Simulation summary

1. α-Al2O3 [R-3c], aluminum-site tantalum, charge state 0, 2 unpaired spins, defect concentration 1e20 cm⁻³, isotropic average: PBEsol (partly with r²SCAN force constants) + T-matrix and Boltzmann transport (remark: the same calculation in r2SCAN missed its lab check; leaves out scattering by the defect's spin or reorientation; may not be converged in the phonon mesh; sensitive to a small gap between the defect's levels) lattice thermal conductivity suppression (1 − κ_L/κ_L,0) at room temperature 37 %, thermal resistivity increment ΔW (300 K) 16 m K/kW
2. dissociation of adsorbed SiF4 into adsorbed SiF3 and F on Ir(100): rev-vdW-DF2 Si-F bond length in the transition state (breaking bond) 1.69 Å, ν_imag of the transition state (magnitude, slab frozen) 116 cm⁻¹, Bader charge on the adsorbate in the transition state (net) -0.26 e, ZPVE correction to the forward barrier height -0.04 eV
3. rutile TiO2 with 1 Zn substituting for Ti and 1 Zn interstitial per 8 formula units, lowest-energy configuration found, relaxed to zero stress, space group P1, parent rutile axes with a ≤ b: r²SCAN+rVV10 (remark: not checked against measurements; functionals give different forms of the rutile cell; functionals disagree on whether it's polar; the cell is polar, so this may be a frozen ferroelectric's response; undoped rutile TiO2 comes out much too soft; includes local shifts around the defects) P_ionic from formal oxidation states 6.4 μC cm⁻²
4. SiH2I2 adsorbed on Ru/Si-terminated CsCl-type RuSi(110) precovered with 12.3 O per nm², 0.97 nm² cell: r²SCAN+rVV10//rev-vdW-DF2 (remark: the same calculation in rev-vdW-DF2 missed its lab check on clean surfaces; the surface itself rearranges; the layer rearranges into a lower form than its reference; it may split as it lands; the search may have missed a lower arrangement of the layer; may include a further rebuilding of the surface; it binds differently on the clean surface) weakening of adsorption relative to the clean surface (positive if weaker) 1.41 eV
5. α-cristobalite SiO2(101) with 4.9 Q3 silanols (single Si-OH) per nm², reaction O-Co(C5H5)* + MeOH → O-Co(OMe)* + CpH (co-reactant's ligand exchange; following O-H* + CoCp2 → O-Co(C5H5)* + CpH; the grafted Co is bonded to one O and one OH of the surface), 1.63 nm² surface cell: r²SCAN+rVV10 (remark: not checked against measurements; the reference surface isn't in its lowest form; the reference surface relaxed to a lower form) E(separated products) − E(separated reactants) 0.51 eV, ΔE_rxn from the separated reactants to the adsorbed products, prior to desorption -0.62 eV, desorption energy of the gas-phase product 1.13 eV
6. Ti(CH3)Cl3* fragmentation step giving TiCl3* + CH3* on a Ti5Si3(0001) slab with an Si/Ti mixed termination: harmonic transition-state theory on r²SCAN+rVV10//rev-vdW-DF2 (remark: the same calculation in rev-vdW-DF2 missed its lab check on barriers; a stray imaginary mode, so a lower structure may lie near; run without spin, with rev-vdW-DF2's change with spin added; the program warned about an electronic state; it probably has a faster way to split) log10 of the reactive uptake coefficient per gas-surface collision at T = 300 °C 0.0
7. near-interface Ge dangling-bond defect backed by one Ge and two Si at SiO2 on relaxed Si0.5Ge0.5(001), 1.4 Å into the Si0.5Ge0.5 from interface 1, total charge 0, reaction: Ge-Cl + H2O → Ge-OH + HCl: r²SCAN + transition-state theory with a kT/h prefactor (remark: one path at one site in one model; an end point may not be fully relaxed; more than one step, with one saddle converged; not checked against measurements) lg(k_f/s⁻¹), ZPE-corrected, at 125 °C 3.7, lg(k_f/s⁻¹), ZPE-corrected, at 400 °C 7.7
8. wurtzite AlN [P63mc], Mo on Al's site, charge -1, spin 2, about C1 symmetry, nucleus: Al with 4 N at 1.82 to 1.90 Å, 3.19 Å from the atom with the most spin: PBEsol on HSE06 geometries (remark: the isotropic part lacks core polarization) isotropic ²⁷Al HFCC 9.18 MHz, ²⁷Al dipolar hyperfine coupling b (A_∥ = a_iso + 2b) -0.52 MHz
9. monoclinic HfO2 [P21/c], Ba on Hf's site next to interstitial H, charge -3, on the O site with 3 Hf at 2.04 to 2.14 Å, atom: Hf with 7 O at 1.96 to 2.33 Å and 1 H at 2.03 Å, 2.0 Å from the defect: PBEsol ΔSCF on r²SCAN geometries (remark: such values missed their lab check, which had only other elements; the frozen core may make Hf's shifts 10 to 20% too large) Hf 4f binding energy shift with respect to the pristine bulk -1.02 eV
10. amorphous phase of In-Ga-Zn-O with 4:1:1 cation stoichiometry, In atom (with a share of the trapped electrons; neighbours O at 2.04, 2.10, 2.29 and 2.36 Å; nearest metal In at 2.66 Å; 2.27 Å from the defect) at an O vacancy (charge 0; the missing O was bonded to 3 In; nearest metals In at 1.5 Å, In at 2.3 Å, In at 2.8 Å, In at 3.8 Å and In at 3.9 Å): r2SCAN (remark: such values missed their lab check, which had only other elements; a learned potential made the glass; includes a lasting rearrangement of the glass) quadrupole coupling constant C_Q of ¹¹⁵In 261 MHz, electric field gradient asymmetry parameter 0.50
11. reaction Cu(dmap)2* → Cu(CH3N(CH3)CH2CH(CH2)O)(dmap)* + H* on Al-terminated θ-CuAl2(001) precovered with 21.9 Cu per nm², 1.83 nm² cell, dmap: 1-dimethylamino-2-propoxide: r²SCAN+rVV10//rev-vdW-DF2 (remark: the same calculation in rev-vdW-DF2 missed its lab check on clean surfaces' barriers; the layer has a lower arrangement that the search missed; the surface itself rearranges; the layer is metastable; the clean surface was searched harder than the layer) coverage-induced shift of the transition-state energy from its clean-surface value, both relative to the gas phase 0.05 eV
12. H-WTe2 monolayer on a polar monolayer of CuInP2S6, √3×√3 on 1×1 cells, rotated by 30°, the polar layer strained to fit, the polar layer's dipole away from H-WTe2, which lies on its side without the Cu: rev-vdW-DF2 (remark: not checked against measurements) valence band offset (H-WTe2's edge minus the polar layer's) 1.395 eV, valence band edge of H-WTe2 relative to the vacuum below the polar layer -4.629 eV, conduction band offset (H-WTe2's edge minus the polar layer's) 0.883 eV, conduction band edge of H-WTe2 relative to the vacuum below the polar layer -3.486 eV
13. amorphous In-Ga-Zn oxide (In:Ga:Zn = 1:1:2), Zn atom (bonded to 4 O; to 5 O without the defect; 2.70 Å from the defect) at an O vacancy holding one H (charge +1; as H on metal; the missing O was bonded to 2 In and 2 Zn; nearest metals Zn at 1.7 Å, In at 2.2 Å, In at 2.5 Å, Zn at 2.7 Å and Ga at 3.2 Å): r2SCAN (remark: not checked against measurements; a learned potential made the glass; without the cell's charged background, about 0.2 eV higher per unit of positive charge; with the core hole its sign may differ) initial-state Zn 1s core-level binding energy shift relative to the Zn average in the defect-free film 0.68 eV, defect-induced initial-state shift in the Zn 1s binding energy of the same atom 0.27 eV
14. transition state for hydrolysis of the Zr-O bond of the Zr(OH)3-OZr(OH)3 cluster model of ZrO2 in water, 4 further explicit waters, in pure water, hydrolysis; at this point: Zr-O breaks: ωB97M-V/SMD//B3LYP-D4 Zr(central)–O(leaving) Wiberg index 0.10, central Zr atomic charge (IAO) 1.77 e, IAO charge q(O) of the leaving atom -0.71 e
15. amorphous In-Ga oxide (In:Ga = 1:5), O atom (bonded to 1 In and 2 Ga; 3.87 Å from the defect) at an O vacancy holding one H (charge -1; as H on metal; the missing O was bonded to 1 In and 2 Ga; nearest metals Ga at 1.7 Å, In at 1.8 Å, Ga at 2.2 Å, Ga at 3.2 Å and Ga at 3.3 Å): r2SCAN (remark: not checked against measurements; a learned potential made the glass; metals trap two of the electrons, and in HSE06 such forms are almost never as stable as charge +1; without the cell's charged background, about 0.2 eV higher per unit of positive charge; with the core hole its sign may differ) initial-state O 1s core-level binding energy shift relative to the O average in the defect-free film -0.56 eV, defect-induced initial-state shift in the O 1s binding energy of the same atom -0.28 eV
16. low-density a-InGaZnO4 model with ρ = 5.53 g·cm⁻³, O atom (of a hydroxyl; neighbours Zn at 1.96 Å (which has 5 O), Zn at 2.11 Å (5 O), In at 2.26 Å (5 O); H at 0.974 Å; 0.97 Å from the defect) at interstitial H (charge +1; as a hydroxyl; nearest metals Zn at 2.3 Å, Zn at 2.4 Å, In at 2.5 Å, Ga at 2.7 Å and Ga at 3.4 Å), broadening width 1 eV, energies corrected to reproduce the experimental peak in ZnO: r²SCAN with half a core hole (remark: not checked against measurements; a learned potential made the glass) cross section at the 1st of 2 maxima in the O K-edge NEXAFS spectrum 1.42 Mb, O K-edge absorption cross section at the 2nd of 2 peaks 1.28 Mb
17. rutile GeO2 [P42/mnm], Si on Ge's site next to a vacancy of O, charge +1, spin 1/2, about C2v symmetry, nucleus: O with 3 Ge at 1.87 to 1.93 Å, 1.87 Å from the atom with the most spin: r²SCAN on HSE06 geometries (remark: this charge is never the stable one; in a test radical the isotropic part was over 25% off the all-electron value) Fermi contact hyperfine coupling a_iso of ¹⁷O -160 MHz, ¹⁷O dipolar hyperfine coupling T (A∥ = a_iso + 2T) -15.9 MHz
18. regular Si atom (as a self-trapping site) near the interface of SiO2 on Si(001) (model 2), interface 2, depth 4.9 Å into a-SiO2, 4 oxygen neighbors: HSE06 (remark: one site in one model) total spin magnetic moment (q = 0) 0.00 Bohr magnetons
19. zinc blende BAs, interstitial iron atom, charge state +1, 3 unpaired electrons, free-carrier scattering neglected, defect concentration 1 × 10²⁰ cm⁻³, T = 300 K, RTA: r²SCAN + T-matrix and Boltzmann transport (remark: this method missed its lab check on dopants that give free carriers; leaves out scattering by the defect's spin or reorientation; rough, as its electronic state depends on the k-points) vibrational frequency below which modes carry 50% of the phonon heat flux 2.3 THz, phonon MFP at 50% thermal conductivity accumulation 570 nm
20. W [Im-3m], Ga migration by the vacancy mechanism, path: the lowest for long-range travel, on W's site, paired with a vacancy of W: r2SCAN E_m 2.21 eV
21. 4H-SiC [P6_3mc], carbon-site selenium, 4H polytype, charge +1, spin 1/2, on the hexagonal site of C, about Cs symmetry, nucleus: Si with 4 C at 1.88 to 1.90 Å, 2.68 Å from the atom with the most spin: HSE06 (remark: the isotropic part lacks core polarization) isotropic hyperfine constant a(²⁹Si) 3.78 MHz, ²⁹Si dipolar hyperfine coupling T (A∥ = a_iso + 2T) -2.02 MHz
22. InAs(111)B-2×2 free of foreign adsorbates, reaction Zn(C2H5)2(g) → ZnC2H5* + C2H5* (dissociative adsorption) at two atoms of one trimer (bare As and bare As), 1.92 nm² surface cell: r²SCAN+rVV10 d(Zn–As) at the TS (bond formed) 3.23 Å, d(C–As) at the TS (bond formed) 2.38 Å, R(Zn-C) in the transition-state geometry, bond broken 2.24 Å, lower bound on the imaginary mode frequency at the first-order saddle point 152 cm⁻¹
23. diamond(111), with one H on each top C atom, recoil ejection of C from the surface, kick along the outward normal to the C atom, which has 4 C-C bonds to the surface and lies 1.59 Å below the highest atom, 0.88 nm² cell at 0 K: PBEsol on r²SCAN geometries (remark: the same calculation in r2SCAN missed its lab check on differences between elements' cohesive energies) energy to remove a neutral C atom to infinity without relaxation 16.34 eV
24. hexagonal BN, complex of boron-site magnesium and a nitrogen-site vacancy, at the measured lattice, charge -1, spin 1/2, about Cs symmetry, nucleus: B with 3 N at 1.43 Å, 2.42 Å from the atom with the most spin: r²SCAN on HSE06 geometries e²qQ/h for ¹¹B 3.64 MHz, net unpaired spin inside the atomic Voronoi polyhedron 0.044 electrons
25. O-site N near the a-Al2O3/a-InGaZn4O7 interface, a-Al2O3 side, 0.3 Å from interface 1, local coordination 1 Al + 1 Ga + 2 Zn: HISS (remark: one site in one model; includes a wider rearrangement of the stack; not converged with the cell's size; the same calculation in HSE06 missed its lab check) +4/+2 trap level above the valence band edge of amorphous InGaZn4O7 1.56 eV, +2/+1 trap level above the valence band edge of amorphous InGaZn4O7 1.86 eV
26. (10-10) surface of β-Si3N4 bearing 4.5 NH2 and 4.5 NH per square nanometer, band of the antisymmetric Si-N stretch of NH bonded to two Si (one mode per cell) at the reacting site after the step N-H* + SiMe3(NMe2) → N-SiMe3* + HNMe2, cell area 1.3 nm²: PBEsol (remark: the product may have lower forms) bond length averaged over the stretching bonds 1.742 Å
27. Ga-Zn-O in the amorphous phase (Ga:Zn at. ratio 2:1), Zn atom (bonded to 4 O; 2.75 Å from the defect) at interstitial H (charge -1; as a hydroxyl; nearest metals Ga at 2.5 Å, Zn at 2.6 Å, Ga at 2.7 Å, Zn at 2.7 Å and Zn at 2.9 Å): HSE06 on r²SCAN geometries (remark: such values missed their lab check; a learned potential made the glass; metals trap two of the electrons; includes a lasting rearrangement of the glass) C_Q (e²qQ/h) of ⁶⁷Zn 25.8 MHz
28. beta-Ga2O3 [C2/m], Au on Ga's site, on the Ga site with 6 O neighbours at a mean 2.00 Å, net spin 1 μB at charge -1 and 0 μB at charge -2: r²SCAN + one-dimensional multiphonon theory with HSE06 coupling (remark: it has rearranged away from the named sites; one vibration describes it poorly; the host also self-traps holes; other routes probably dominate; such values missed their lab check badly, and real capture can be far faster) direct non-radiative multiphonon capture cross-section for holes at room temperature, defect initially in charge state -2 1.7e-18 cm²
29. MoO2I2* dissociation to MoOI2* + O* on C2H5/Mo(110) with 3.6 C2H5 species/nm², surface cell area 1.12 nm²: rev-vdW-DF2 (remark: the layer rearranges into a higher form than its reference, and a lower one may exist) Mo-O bond length in the transition state (breaking bond) 2.59 Å, ν_imag of the transition state (magnitude, slab frozen) 68 cm⁻¹, Bader charge on the adsorbate in the transition state (net) -2.13 e, ZPVE correction to the forward barrier height -0.02 eV
30. In-Ga-O in the amorphous phase (In:Ga at. ratio 1:2), Ga atom (neighbours O at 1.83, 1.83 and 1.91 Å; nearest metal Ga at 2.68 Å; 4.28 Å from the defect) with the most spin in its sphere at an O vacancy holding one H (charge 0; as H on metal; the missing O was bonded to 4 Ga; nearest metals Ga at 1.7 Å, Ga at 2.0 Å, Ga at 2.1 Å, Ga at 2.1 Å and Ga at 3.3 Å): LAK on r²SCAN geometries (remark: not checked against measurements; a learned potential made the glass; the isotropic part lacks core polarization; this form is never the stable one in HSE06) isotropic hyperfine parameter for ⁶⁹Ga 1579 MHz, ⁶⁹Ga principal HFCC (smallest in magnitude) 1504 MHz, ⁶⁹Ga hyperfine coupling A_yy (intermediate-magnitude principal value) 1509 MHz, principal value of A(⁶⁹Ga) with the largest magnitude 1723 MHz
31. extra O atom at an interstitial site near the amorphous ZrO2/amorphous SiO2 interface, 0.8 Å from interface 1 in a-ZrO2, bonded to 2 O for q = +2 and to 3 Zr for q = -2, E_F at the VBM of a-ZrO2, relative to O2 molecules: r2SCAN (remark: one site in one model; not converged with the cell's size; its depth differs with its charge; not checked against measurements) formation energy of the +2 charge state -0.16 eV, formation energy of the -1 charge state 2.20 eV
32. erbium-doped ZrO2, antipolar orthorhombic phase (Pbca), 6.25% of cation sites doped, 1.56% of oxygen sites vacant as compensation, coherent with the (111) plane of the polar phase at -2% biaxial strain, in its own most stable orientation, one SQS supercell (Zr30Er2O63): r2SCAN (remark: not checked against measurements) total energy difference with respect to the Pca2_1 ferroelectric film -7.3 meV per formula unit